Computed values

Within DFT-r2SCAN, tetragonal Pt<sub>2</sub>Si (diplatinum silicide) in I4/mmm, no. 139 is found to have a total magnetic moment per atom of 0.0 μB per atom.

Nb<sub>W</sub> in tetragonal AgBiW<sub>2</sub>O<sub>8</sub> (silver bismuth tungstate) in I-4, no. 82 was studied in the study of a defect (r2SCAN, against HSE06's band edges, with one trapped carrier's self-interaction removed), where its defect formation energy at mid-gap under the most favorable growth conditions equals 0.22 eV, its peak position of the acceptor luminescence band equals 2.29 eV and its defect capture barrier E<sub>b</sub> (classical) equals 1.67 eV.

CeSF in P4/nmm was studied in DFT-r2SCAN, where its mass density equals 5.72 g/cm3, its E<sub>hull</sub> (compound itself excluded from the hull) equals -50 meV per atom and its E<sub>coh</sub> equals 5.96 eV per atom. As measured, CeSF (P4/nmm) has a density of 5.678 g/cm³ (tetragonal PbFCl type, X-ray density).

orthorhombic PrNiGe in Pnma, no. 62 was studied in DFT-r2SCAN, where its volume per atom equals 19 Å³ per atom.

the Si(111) surface with 2/3 ML Cl and 1/3 ML NC was studied in DFT-HSE06, where its ionization potential (IP) equals 7.18 eV and its EA equals 6.06 eV.

Within HSE06+D3, Pb2Cu2Ge3O9 in P-1 (no spin) is found to have a volume per atom of 13 Å³ per atom.

Within r2SCAN+rVV10, trigonal Pa<sub>2</sub>N<sub>2</sub>Te in P-3m1, no. 164 is found to have a mass density of 10.48 g/cm3, an E<sub>hull</sub> (compound itself excluded from the hull) of 29 meV per atom, an E<sub>coh</sub> of 6.98 eV per atom and a Fermi-level density of states of 0.55 per eV per atom.

Within r2SCAN+rVV10, hexagonal ordered Mg<sub>0.5</sub>Hg<sub>0.5</sub>O in P6<sub>3</sub>/mmc, no. 194 is found to have a volume per atom of 13 Å³ per atom.

FeSi-type OsSi in P213 was studied in TASK, where its calculated VBM–CBM gap equals 0.7 eV. In experiments on OsSi (P213), the band gap is 0.34 eV (cubic FeSi type, 300 K).

tetragonal U<sub>2</sub>RhGa<sub>8</sub> in P4/mmm, no. 123 was studied in DFT-r2SCAN, where its volume per atom equals 19 Å³ per atom.

Within DFT-r2SCAN, hexagonal LiBaAl<sub>4</sub>O<sub>6</sub>N in P6<sub>3</sub>mc, no. 186 is found to have a total magnetic moment per atom of 0.0 μB per atom.

trigonal CaAlSiH in P3m1, no. 156 was studied in DFT-HSE06, where its calculated VBM–CBM gap equals 0.9 eV.